Simulation summary

Crystal, System, Functional, Remark, Nuclear quadrupole coupling constant C_Q of ¹⁷O [MHz]
InGaZnO4 (amorphous), "O atom (bonded to 2 Ga and 1 Zn; 3.05 Å from the defect) at an O vacancy (charge 0; the missing O was bonded to 2 In and 2 Zn; nearest metals In at 1.7 Å, Zn at 1.8 Å, In at 2.4 Å, Ga at 3.0 Å and Zn at 3.5 Å)", LAK on r²SCAN geometries, such values missed their lab check; a learned potential made the glass; includes a lasting rearrangement of the glass, 4.01